Computed values

BLYP run on MnNi [P4/mmm] (remark: in its own antiferromagnetic order) finished: net magnetic moment = 0.0 μB/atom
HSE06 run on GdIr2 [Fd-3m] finished: net magnetic moment = 2.4 μB/atom; vs experimental value: saturation moment per atom 2.3 μB (MgCu2 type, 0 K)
PBEsol run on EuZnGeS4 [Fddd] (remark: in its own antiferromagnetic order) finished: net magnetic moment = 0.0 μB/atom
r²SCAN+rVV10 run on Ba3Cr2O8 [R-3m] (remark: in its own antiferromagnetic order) finished: net magnetic moment = 0.0 μB/atom
AM05 run on T′-Nd2CuO4 (remark: 4f moments left out) finished: net magnetic moment = 0.0 μB/atom
OFR2 run on Heusler Pd2HfGa finished: net magnetic moment = 0.0 μB/atom
RPBE run on A15 V3Si [Pm-3n] finished: net magnetic moment = 0.0 μB/atom
RPBE run on Pb2MnO4 [P-421c] (remark: in its own antiferromagnetic order) finished: net magnetic moment = 0.0 μB/atom
OFR2 run on filled skutterudite PrFe4P12 (remark: 4f moments left out) finished: net magnetic moment = 0.0 μB/atom
PBEsol run on VMoO5 [P4/n] (remark: in its own antiferromagnetic order) finished: net magnetic moment = 0.0 μB/atom
r²SCAN+D4 run on layered perovskite Sr2RuO4 [I4/mmm] finished: net magnetic moment = 0.3 μB/atom
revTPSS run on C15 TaV2 [Fd-3m] finished: net magnetic moment = 0.0 μB/atom